Crystal	System	Method	Remark	Vertical photoionization energy for hole emission from charge state 0 [eV]
monoclinic hafnium oxide	nearest-neighbor Sr_Hf–H_i pair, overall spin moment 1 μB when the defect charge is 0, 0 μB when it is -1	HISS	one charge is never the lowest (negative U); the host also self-traps holes; such values missed their lab check	3.15